Calculated properties

| Crystal | Symmetry | Theory | Formation energy [eV/atom] |
|---|---|---|---|
| Y2GaP3 | P-6m2 | PET-OMat-S (machine-learned potential) | -0.87 |